Bi3InS6 (No. 160), free carriers (electrons); HSE06+SOC; S at carrier concentration 1e+18 cm⁻³ and T = 900 K -438 uV/K; S at carrier concentration 1e+19 cm⁻³ and T = 900 K -288 uV/K; S at carrier concentration 1e+20 cm⁻³ and T = 900 K -113 uV/K
α-PbF2, valence-band holes; HSE06+SOC; S at carrier concentration 1e+18 cm⁻³ and T = 900 K 804 uV/K; S at carrier concentration 1e+19 cm⁻³ and T = 900 K 606 uV/K; S at carrier concentration 1e+20 cm⁻³ and T = 900 K 409 uV/K; S at carrier concentration 1e+21 cm⁻³ and T = 900 K 221 uV/K
low cristobalite (SiO2), valence-band holes; r2SCAN+SOC; S at carrier concentration 1e+18 cm⁻³ and T = 900 K 830 uV/K; S at carrier concentration 1e+19 cm⁻³ and T = 900 K 632 uV/K; S at carrier concentration 1e+20 cm⁻³ and T = 900 K 435 uV/K; S at carrier concentration 1e+21 cm⁻³ and T = 900 K 246 uV/K
SnSO4 (No. 2), valence-band holes; HSE06+SOC; S at carrier concentration 1e+18 cm⁻³ and T = 900 K 648 uV/K; S at carrier concentration 1e+19 cm⁻³ and T = 900 K 450 uV/K; S at carrier concentration 1e+20 cm⁻³ and T = 900 K 256 uV/K; S at carrier concentration 1e+21 cm⁻³ and T = 900 K 94 uV/K
CaPtSi (No. 198), valence-band holes; HSE06+SOC; S at carrier concentration 1e+18 cm⁻³ and T = 900 K 21 uV/K; S at carrier concentration 1e+19 cm⁻³ and T = 900 K 21 uV/K; S at carrier concentration 1e+20 cm⁻³ and T = 900 K 21 uV/K; S at carrier concentration 1e+21 cm⁻³ and T = 900 K 21 uV/K
cubic ZrV2O7 (No. 205), valence-band holes; r2SCAN+SOC (remark: The holes are so heavy that they may hop rather than move in bands, which the calculation assumes); S at carrier concentration 1e+18 cm⁻³ and T = 900 K 837 uV/K; S at carrier concentration 1e+19 cm⁻³ and T = 900 K 638 uV/K; S at carrier concentration 1e+20 cm⁻³ and T = 900 K 440 uV/K; S at carrier concentration 1e+21 cm⁻³ and T = 900 K 240 uV/K
CaAu2(SO4)4 (No. 12), valence-band holes; r2SCAN+SOC (remark: The holes are so heavy that they may hop rather than move in bands, which the calculation assumes); S at carrier concentration 1e+18 cm⁻³ and T = 900 K 818 uV/K; S at carrier concentration 1e+19 cm⁻³ and T = 900 K 620 uV/K; S at carrier concentration 1e+20 cm⁻³ and T = 900 K 421 uV/K; S at carrier concentration 1e+21 cm⁻³ and T = 900 K 220 uV/K
ordered ZnSn0.5Ge0.5N2 (No. 82), valence-band holes; HSE06+SOC; S at carrier concentration 1e+18 cm⁻³ and T = 900 K 788 uV/K; S at carrier concentration 1e+19 cm⁻³ and T = 900 K 590 uV/K; S at carrier concentration 1e+20 cm⁻³ and T = 900 K 392 uV/K; S at carrier concentration 1e+21 cm⁻³ and T = 900 K 202 uV/K
cubic NiP2 (Pa-3), holes; r2SCAN+SOC (remark: The undoped crystal's own electrons and holes change the coefficient by 10 μV/K or more up to 10²⁰ per cm³ at 300 K, up to 10²⁰ at 600 K and up to 10²¹ at 900 K, and the second set's often at heavier doping and lower temperature too. Those values hang on the overlap, and on giving electrons and holes the same relaxation time. r2SCAN can close a real gap. HSE06 gives these bands no gap); S at carrier concentration 1e+18 cm⁻³ and T = 900 K 101 uV/K; S at carrier concentration 1e+19 cm⁻³ and T = 900 K 103 uV/K; S at carrier concentration 1e+20 cm⁻³ and T = 900 K 115 uV/K; S at carrier concentration 1e+21 cm⁻³ and T = 900 K 126 uV/K
BaCu2SnSeS3 (P1), holes; r2SCAN+SOC (remark: The undoped crystal's own electrons and holes change the coefficient by 10 μV/K or more up to 10¹⁸ per cm³ at 900 K, and the second set's often at heavier doping and lower temperature too. Those values hang on the gap, and on giving electrons and holes the same relaxation time. r2SCAN usually makes a gap too narrow. HSE06 gives these bands a gap of 1.97 eV); S at carrier concentration 1e+18 cm⁻³ and T = 900 K 699 uV/K; S at carrier concentration 1e+19 cm⁻³ and T = 900 K 574 uV/K; S at carrier concentration 1e+20 cm⁻³ and T = 900 K 378 uV/K; S at carrier concentration 1e+21 cm⁻³ and T = 900 K 187 uV/K
Ba3Ge2B6O16 (No. 2), free carriers (electrons); r2SCAN+SOC; S at carrier concentration 1e+18 cm⁻³ and T = 900 K -583 uV/K; S at carrier concentration 1e+19 cm⁻³ and T = 900 K -386 uV/K; S at carrier concentration 1e+20 cm⁻³ and T = 900 K -197 uV/K; S at carrier concentration 1e+21 cm⁻³ and T = 900 K -52 uV/K
NbO(PO4) (No. 33), valence-band holes; r2SCAN+SOC; S at carrier concentration 1e+18 cm⁻³ and T = 900 K 802 uV/K; S at carrier concentration 1e+19 cm⁻³ and T = 900 K 603 uV/K; S at carrier concentration 1e+20 cm⁻³ and T = 900 K 405 uV/K; S at carrier concentration 1e+21 cm⁻³ and T = 900 K 209 uV/K
CaTa2O3(PO4)2 (No. 15), free carriers (electrons); HSE06+SOC; S at carrier concentration 1e+18 cm⁻³ and T = 900 K -770 uV/K; S at carrier concentration 1e+19 cm⁻³ and T = 900 K -572 uV/K; S at carrier concentration 1e+20 cm⁻³ and T = 900 K -373 uV/K; S at carrier concentration 1e+21 cm⁻³ and T = 900 K -177 uV/K
CuSc5S8 (No. 216), free carriers (electrons); r2SCAN+SOC (remark: The undoped crystal's own electrons and holes change the coefficient by 10 μV/K or more up to 10¹⁸ per cm³ at 900 K, and the second set's often at heavier doping and lower temperature too. Those values hang on the gap, and on giving electrons and holes the same relaxation time. r2SCAN usually makes a gap too narrow. HSE06 gives these bands a gap of 2.09 eV); S at carrier concentration 1e+18 cm⁻³ and T = 900 K -676 uV/K; S at carrier concentration 1e+19 cm⁻³ and T = 900 K -506 uV/K; S at carrier concentration 1e+20 cm⁻³ and T = 900 K -310 uV/K; S at carrier concentration 1e+21 cm⁻³ and T = 900 K -131 uV/K
CaGa2As2 (No. 166), free carriers (electrons); HSE06+SOC; S at carrier concentration 1e+18 cm⁻³ and T = 900 K -64 uV/K; S at carrier concentration 1e+19 cm⁻³ and T = 900 K -335 uV/K; S at carrier concentration 1e+20 cm⁻³ and T = 900 K -225 uV/K; S at carrier concentration 1e+21 cm⁻³ and T = 900 K -104 uV/K
Ca2AsI (No. 166), valence-band holes; HSE06+SOC; S at carrier concentration 1e+18 cm⁻³ and T = 900 K 734 uV/K; S at carrier concentration 1e+19 cm⁻³ and T = 900 K 537 uV/K; S at carrier concentration 1e+20 cm⁻³ and T = 900 K 347 uV/K; S at carrier concentration 1e+21 cm⁻³ and T = 900 K 193 uV/K